Crystal  Symmetry  Case  Functional  Result
Al1 Mg6 Sb1 Te7 Zn1  No. 28  carriers: holes  HSE06 with spin-orbit coupling where it matters, averaged at 300 K, over all directions  ⟨mh*⟩ (HSE06) 0.57 m_0
Gd1 Nb1 O16 Zr6  No. 1  -  r2SCAN  modulus of elasticity in shear 75 GPa; Young's modulus 199 GPa